La2ZnNiS6 [P-1] by r²SCAN+rVV10 => largest atomic moment 1.35 μB, magnetisation 0.00 T, lead of parallel spins over the best other order -81 meV per magnetic atom
CuCo2O3 [P63mc] by r²SCAN+U => largest atomic moment 2.34 μB, magnetisation 0.00 T, lead of parallel spins over the best other order -102 meV per magnetic atom
Cs2Hg3Sn2(1 0 0) [I2_13] by r2SCAN meta-GGA => surface energy 0.24 J/m²
YMn2AlGe(1 0 3) [I4mm] by r2SCAN meta-GGA => surface energy 1.25 J/m²
Ga4O3 [C2/c] by r2SCAN meta-GGA => formation energy -1.49 eV per atom
Cs3RbCr3GeBr6Cl6 [R-3m] by r²SCAN+rVV10 => volume 28.1 Å³ per atom
Ni2Al2O5 [C2/m] by r²SCAN+U => volume 9.3 Å³ per atom
HfGe4 [Pmma], no spin by r²SCAN+rVV10 => formation energy -0.21 eV per atom